Relaxed structures from a DFT study of a free-standing (111) film of 5 cation layers cut from monoclinic (P21/c) HfO2; with 1 × (O added as a peroxide) on each face per 49 Å² cell

They can include metastable forms, forms that only their symmetry keeps from distorting, and reference structures, such as a clean host or a free molecule. Many lattices were held, and may come from another functional. Learned potentials proposed many of the starting structures, and made any amorphous part.

A film (20 Hf and 42 O atoms), relaxed in r2SCAN+rVV10:
62
Lattice="7.2621 0 0 -3.1046 6.6914 0 0 0 28.1" pbc="T T F"
O -1.14 6.044 7.011
O -0.186 1.13 7.216
O -1.014 2.371 7.247
O 1.732 5.375 7.288
O 3.476 2.073 7.574
Hf 5.141 0.731 8.035
Hf 1.792 1.031 8.023
Hf -0.181 4.697 8.141
Hf 3.13 4.156 8.308
O 1.289 3.158 8.62
O 5.151 4.217 8.753
O 0.184 6.584 9.105
O 3.102 5.997 9.249
O 5.44 1.64 9.809
O 1.125 0.948 10.01
O 3.224 3.445 10.248
O -0.143 4.361 10.378
Hf 5.236 3.431 10.735
Hf 1.35 2.911 10.857
Hf 6.503 0.234 11.014
Hf -0.454 6.443 11.119
O -2.354 5.487 11.467
O 1.525 6.474 11.639
O -0.461 2.194 11.848
O 2.409 1.514 12.088
O 1.799 3.929 12.589
O 4.657 3.237 12.802
O -0.408 5.611 13.073
O 3.463 6.635 13.246
Hf 1.576 5.667 13.61
Hf -2.304 5.174 13.672
Hf 2.816 2.523 13.828
Hf 6.192 2.028 13.892
O 4.312 1.062 14.262
O 0.921 2.068 14.413
O 3.11 4.464 14.703
O -1.282 3.768 14.905
O -1.901 6.172 15.41
O 0.97 5.515 15.655
O 6.248 1.249 15.877
O 2.871 2.217 16.042
Hf 0.981 1.249 16.357
Hf 4.383 0.778 16.513
Hf -0.833 4.782 16.634
Hf 2.531 4.306 16.782
O 0.676 3.318 17.092
O 4.546 4.241 17.254
O 2.493 0.056 17.481
O 2.323 6.079 17.704
O 4.605 1.71 18.318
O 0.347 1.09 18.371
O 2.586 3.635 18.824
O -0.75 4.524 18.817
Hf 4.635 3.596 19.2
Hf 0.683 2.904 19.282
Hf 5.768 0.388 19.506
Hf -1.197 6.627 19.48
O 4.327 5.64 19.933
O 0.803 6.11 20.106
O 6.124 2.413 20.178
O 1.728 1.628 20.43
O 4.547 0.333 21.089
